[r2SCAN+rVV10] Hg2Cd2ZnTe5 (mercury cadmium zinc telluride) in I-4m2, interstitial Mn (Mn_i): difference in total cell magnetic moment (with minus without one interstitial Mn atom) = 4.88 Bohr magnetons